Simulation summary

| Crystal | Symmetry | System | Functional | Remark | Result |
|---|---|---|---|---|---|
| unsupported 2-cation-layer HfO2 (001) slab cleaved from the tetragonal P42/nmc phase | - | 2 adsorbed H2O per face per 25 Å² surface unit cell, indices based on a 3.6 × 3.6 × 5.2 Å unit cell | LDA on r2SCAN+rVV10 geometries | not checked against measurements; it may have no barrier to the lower form; only metastable | energy relative to the bulk monoclinic (P21/c) phase and free H2O at 0 K -275.4 meV per cation |
| Ga2O3 in the amorphous state | - | O atom (of a hydroxyl; neighbours Ga at 1.87 Å (which has 4 O), Ga at 1.96 Å (5 O); H at 0.986 Å; 0.99 Å from the defect) at interstitial H (charge -1; as a hydroxyl; nearest metals Ga at 2.5 Å, Ga at 2.5 Å, Ga at 2.7 Å, Ga at 2.9 Å and Ga at 3.1 Å) | r2SCAN | not checked against measurements; a learned potential made the glass; metals trap two of the electrons; without the cell's charged background, about 0.2 eV higher per unit of positive charge; with the core hole its sign may differ | initial-state O 1s binding-energy shift (relative to its element's mean in the defect-free film) 0.91 eV; initial-state O 1s binding-energy shift (relative to the same atom without the defect) 1.45 eV |
| reaction TiCpCl3* + SiH3* → TiCpCl2* + SiH3Cl* on Si/Ti-terminated C54-TiSi2(131) (axes a < b < c) | - | - | harmonic transition-state theory on rev-vdW-DF2 | this method missed its lab check on barriers; a much lower path may exist | log10 of the forward rate constant in s⁻¹ (200 °C, per site at unit coverages) -8.7; log10 of the forward rate constant in s⁻¹ (300 °C, per site at unit coverages) -5.0; log10 of the forward rate constant in s⁻¹ (400 °C, per site at unit coverages) -2.4; log10 of the backward rate constant in s⁻¹ (300 °C, per site at unit coverages) -8.3 |
| zinc-blende Si0.5Ge0.5 | F-43m, no. 216 | Nb_Si, an ordered alloy, charge 0, spin 1/2, about D2d symmetry, nucleus: Si with 4 Ge at 2.39 to 2.40 Å, 7.85 Å from the atom with the most spin, mean of 8 alike | DD-PBE0 on HSE06 geometries | the isotropic part lacks core polarization | isotropic ²⁹Si hyperfine coupling a -1.41 MHz; axial ²⁹Si hyperfine coupling b (A∥ = a + 2b) 0.10 MHz |
| a-In-Ga-O (cation ratio In:Ga = 2:1) | - | Ga atom (neighbours O at 1.83, 1.84 and 1.86 Å; H at 1.61 Å; nearest metal Ga at 3.06 Å; 1.61 Å from the defect) at an O vacancy holding two H (charge +2; as one H on metal and a hydroxyl; the missing O was bonded to 2 In and 2 Ga; nearest metals Ga at 1.8 Å, Ga at 1.9 Å, In at 2.7 Å, In at 3.2 Å and Ga at 3.5 Å) | HSE06 ΔSCF on r2SCAN geometries | not checked against measurements; a learned potential made the glass; includes a lasting rearrangement of the glass; without the cell's charged background, about 0.2 eV higher per unit of positive charge | core-level Ga 2p binding-energy shift (relative to its element's mean in the defect-free film) 0.64 eV |
| Si3H8(ads) → SiH3SiH2SiH2(ads) + H(ads) on MoSi2(112) (tetragonal, Si termination, Br precoverage 6.5 nm⁻²) | - | 1.24 nm² surface supercell | harmonic transition-state theory on rev-vdW-DF2 | this method missed its lab check on clean surfaces' barriers; the surface itself rearranges; the layer rearranges into a higher form than its reference, and a lower one may exist; the layer has a lower arrangement that the search missed | log10 of the backward rate constant in s⁻¹ (300 °C, per site at unit coverages) 2.7 |
| amorphous multicomponent oxide with In, Ga and Zn cations in a mole ratio of 3:1:1 | - | In atom (with a share of the trapped electrons; neighbours O at 2.11, 2.16, 2.20 and 2.21 Å; nearest metal In at 2.71 Å; 2.74 Å from the defect) at interstitial H (charge -1; as a hydroxyl; nearest metals Zn at 2.4 Å, Zn at 2.7 Å, In at 2.7 Å, In at 2.9 Å and In at 2.9 Å) | LAK on r2SCAN geometries | such values missed their lab check, which had only other elements; a learned potential made the glass; metals trap two of the electrons, and in HSE06 such forms are almost never as stable as charge +1; includes a lasting rearrangement of the glass | quadrupole coupling C_Q of ¹¹⁵In 375 MHz; field-gradient asymmetry η 0.68 |
| a-Ga-Zn-O (cation ratio Ga:Zn = 2:1) | - | O atom (bonded to 1 Ga and 2 Zn; 2.88 Å from the defect) at an O vacancy holding one H (charge +1; as H on metal; the missing O was bonded to 3 Ga; nearest metals Ga at 1.6 Å, Ga at 2.2 Å, Ga at 2.7 Å, Zn at 3.2 Å and Ga at 3.5 Å) | r2SCAN | such values missed their lab check; a learned potential made the glass | quadrupole coupling C_Q of ¹⁷O 4.81 MHz; field-gradient asymmetry η 0.67 |
| selenium-doped 4H-SiC (P6_3mc) with [Se_Si] = 7.6×10²⁰ cm⁻³ (1.56% of that sublattice) | - | dopants: neutral and periodic, site: quasi-cubic, neighbors: 4 C, lattice: undoped r2SCAN, site symmetry: 3m, SOC: off | HSE06 on r2SCAN geometries | not checked against measurements; another form is close in energy, and other methods may prefer it; one dopant per cell can't show mixed charge states | number of free carriers per dopant in the host's bands 0.00 |
| dissociation of adsorbed Si3H8 into adsorbed SiH3SiH2SiH2 and adsorbed H on Ni-terminated δ-Ni2Si(100), axes ordered b < a < c, at a PF3 precoverage of 2.9 nm⁻² | - | 1.05 nm² surface supercell | rev-vdW-DF2 | this method missed its lab check on clean surfaces' barriers; the layer rearranges into a higher form than its reference, and a lower one may exist; an adsorbate has partly split; it may split as it lands | activation barrier from the adsorbed reactant 0.05 eV |
| rhombohedral LaAlO3 | R-3c | Hf on Al's site, charge +1, atom: O with 1 Al at 1.85 Å, 1 Hf at 2.02 Å and 4 La at 2.53 to 3.01 Å, 2.0 Å from the defect | r2SCAN | - | Bader charge of O (ground state) -1.45 e; change in the Bader charge of O (from the perfect crystal) 0.10 e |
| an N dangling bond (backed by three Ga) with added H near the interface of HfO2 on GaN(0001) | - | 1.3 Å into the GaN from interface 2, the N face, (000-1), of GaN against HfO2 | r2SCAN | one site in one model; the defect moves or rebonds away from this site; a lower structure may be missing; not checked against measurements | binding energy (positive if bound) relative to interstitial H 5.1 Å into the GaN (Fermi level at the VBM of GaN) 0.81 eV |
| a-In-Zn-O (cation ratio In:Zn = 2:1) | - | O atom (neighbours Zn at 2.12 Å (which has 4 O), In at 2.12 Å (6 O), In at 2.19 Å (6 O), In at 2.30 Å (6 O)), sample 6, generated by quenching, no defect introduced, smeared by 1 eV, energy axis anchored to the peak position measured for ZnO | r2SCAN with a full core hole | not checked against measurements; a learned potential made the glass | peak cross-section of the O K-edge absorption (1st of 3 peaks) 1.20 Mb; peak cross-section of the O K-edge absorption (2nd of 3 peaks) 0.83 Mb; peak cross-section of the O K-edge absorption (3rd of 3 peaks) 0.54 Mb |
| gas-phase ion-pair formation e⁻ + TaCl(NMe2) → TaCl⁻ + NMe2⁺ (rearranged) + e⁻ | - | - | PBE0-D3(BJ)//ωB97X-D3(BJ) | not checked against measurements; a ground state's spin is unsure | thermochemical threshold energy at 0 K 8.97 eV |
| CoH(PF3)4(ads) → Co(PF3)4(ads) + H(ads) over H-precovered (10.2 per nm²) Co/Si-terminated CoSi(100) | - | 1.56 nm² surface supercell | RPBE//rev-vdW-DF2 | the barrier may be too high, as the path starts above the reactants' lowest state; no saddle, and the path may rise further | energy of the proposed path's top relative to the gas-phase reactant 1.47 eV |
| OH-terminated α-cristobalite SiO2(101) with 4.9 single Si-OH groups per nm² | - | band of the antisymmetric C-H stretch of CH3 bonded to N (the higher in wavenumber of 2 such; 5 modes per cell) at the reacting site after the step O-H* + HfCp(NMe2)3 → O-Hf(NMe2)3* + CpH, 1.6 nm² supercell | r2SCAN+rVV10 | such values missed their lab check in r2SCAN+rVV10; the product may have lower forms | harmonic wavenumber of the band's lowest mode 3045 cm-1; harmonic wavenumber of the band's highest mode 3113 cm-1 |
| amorphous multicomponent oxide with In, Ga and Zn cations in a mole ratio of 2:1:3 | - | Zn atom (bonded to 4 O; 2.25 Å from the defect) at two interstitial H from a split H2 (charge 0; as one H on metal and a hydroxyl; the metals nearest to either H are Zn at 1.7 Å, Zn at 1.8 Å, Zn at 2.2 Å, In at 2.6 Å and In at 2.8 Å) | HSE06 on r2SCAN geometries | such values missed their lab check; a learned potential made the glass | quadrupole coupling C_Q of ⁶⁷Zn 14.8 MHz |
| amorphous Si3N4 terminated with 4.3 F atoms and 4.3 NH groups per nm² | - | etch step (*N)2(*NH)SiF + CHF3(g) → (*N)2SiF2 + *NH(CHF2) (CHF3 breaking the Si-N back bond (to *NH)), site: Si, initial bonds: F 1.59 Å, N 1.69 Å, N 1.80 Å, N 1.84 Å, bond broken: 1.69 Å, cell area: 1.16 nm² | rev-vdW-DF2//r2SCAN+rVV10 | not checked against measurements; its edge-sharing tetrahedra may be unusually reactive; one patch of a glass that a learned potential made; one site of one small amorphous model; other bonds change too; the surface is metastable, as it has a lower form | reaction energy (from the separated reactants to the product) -2.60 eV |
| Co_i in amorphous ZnSnO3 | - | ground-state site in each structural model, averaged over models | r2SCAN | not checked against measurements; a learned potential made the glass; charge or spin leaves the guest in some cells | transition level above valence band (+3/+2) 0.56 eV |
| A-type lanthanum oxide | - | Al_La–H_i pair, defect charge -1, Cs point symmetry | RPBE at r2SCAN's lattice | - | mean distance from H to 3 La neighbours (for the defect's H, 70-site cell, one k-point) 2.530 Å; mean distance from Al to 4 O neighbours (for the defect's Al, 70-site cell, one k-point) 1.806 Å |
| an As vacancy with added 2 F near the interface of Al2O3 on cation-terminated In0.5Ga0.5As(001) | - | 2.0 Å into the In0.5Ga0.5As from interface 1, the upper cation-terminated (001) face of In0.5Ga0.5As against Al2O3 | HSE06 | one site in one model; includes a wider rearrangement of the stack; not checked against measurements | passivation reaction energy (negative if exothermic) exchanging atoms with F2 molecules (Fermi level at mid-gap of In0.5Ga0.5As) -7.47 eV; passivation reaction energy (negative if exothermic) from 2 HF, releasing H2 (Fermi level at mid-gap of In0.5Ga0.5As) -1.66 eV |
| the aqueous cleavage of the Si-Si bond of SiH(OSiH3)(SiH3)-SiH3 (a cluster model of silicon's native oxide) by water (helped by H3PO4) | - | 3 further explicit waters, etchant at 1 mol/L, associative path | LC-ωPBE-D3(BJ)/SMD//B3LYP-D4 | this method missed its lab check | Gibbs energy barrier at 25 °C (largest rise from the reactants or any minimum reached first) 134.6 kJ/mol; log10 of the Eyring rate per bond in s⁻¹ (25 °C, 1 mol/L of etchant) -10.8 |
| surface reaction NH3(ads) + F(ads) → NH2(ads) + HF(ads) on Mo(321) bearing 10.8 preadsorbed F per nm² | - | 1.11 nm² surface supercell | optB88-vdW//rev-vdW-DF2 | not checked against measurements | reaction energy (each species adsorbed separately) 0.58 eV |
| tin dioxide | P4_2/mnm, no. 136 | (110) cleavage, rutile form, two oxygen-terminated surfaces, layer spacing at the cut 0.75 Å before cleavage | r2SCAN | - | density of broken bonds 9.3 per nm²; longitudinal elastic stiffness along the plane's normal 417 GPa |